{"compound": "vanadium monoboride (010) on a cubic cadmium selenide (110) substrate", "method": "r2SCAN+rVV10", "shortest distance across [Å]": 2.53, "interface dipole [eV]": -0.46}
{"compound": "SrMg(100) on a chromium nitride (100) substrate", "method": "r2SCAN+rVV10", "shortest distance across [Å]": 2.05, "interface dipole [eV]": -0.53}
{"compound": "LiTl(100) on a chromium germanium telluride (0001) substrate", "method": "r2SCAN+rVV10", "shortest distance across [Å]": 2.54, "interface dipole [eV]": -2.15}
{"compound": "ruthenium dioxide (110) on a silica(001) (P41212) substrate", "method": "r2SCAN+rVV10", "shortest distance across [Å]": 1.64}
{"compound": "β-W(110) on a silver aluminum telluride (110) substrate", "method": "r2SCAN+rVV10", "shortest distance across [Å]": 2.60, "interface dipole [eV]": 0.03}
{"compound": "P6/mmm TaB2(0001) on C2/c Ta2O5(100)", "method": "r2SCAN+rVV10", "shortest distance across [Å]": 2.08, "interface dipole [eV]": -0.01}
{"compound": "rhodium(111) on a beryllium oxide (0001)A substrate", "method": "r2SCAN+rVV10", "shortest distance across [Å]": 2.33, "interface dipole [eV]": 1.84}
{"compound": "P4/nmm CuMnAs(001) on I4/mmm BaO2(001)", "method": "r2SCAN+rVV10", "shortest distance across [Å]": 2.02, "interface dipole [eV]": -0.15}
{"compound": "P63/mmc Nd(0001) on Pnma YCuS2(100)", "method": "r2SCAN+rVV10", "shortest distance across [Å]": 2.70, "interface dipole [eV]": -0.66}
{"compound": "TbMg(110) on a magnesium fluoride (110) substrate", "method": "r2SCAN+rVV10", "shortest distance across [Å]": 2.39, "interface dipole [eV]": -0.02}
{"compound": "titanium aluminide (101) on a SrCu2O2(100) substrate", "method": "r2SCAN+rVV10", "shortest distance across [Å]": 1.88, "interface dipole [eV]": 1.56}
{"compound": "Nb3Te(100) on an AlInP2(100) [zincblende (110)] substrate", "method": "r2SCAN+rVV10", "shortest distance across [Å]": 2.32, "interface dipole [eV]": -0.83}
{"compound": "I41/amd Zr9S2(110) on P63/mmc WSe2(0001)", "method": "r2SCAN+rVV10", "shortest distance across [Å]": 2.64, "interface dipole [eV]": -0.85}
{"compound": "ruthenium aluminide (111) on a CaZn2P2(0001) substrate", "method": "r2SCAN+rVV10", "shortest distance across [Å]": 2.45, "interface dipole [eV]": 0.25}
{"compound": "zirconium ditelluride (0001) on a trigonal lanthanum oxide (0001) substrate", "method": "r2SCAN+rVV10", "shortest distance across [Å]": 3.53, "interface dipole [eV]": 0.03}
{"compound": "Pm-3m ScPd3(111) on R-3m LiCoO2(0001)", "method": "r2SCAN+rVV10", "shortest distance across [Å]": 2.16, "interface dipole [eV]": 3.25}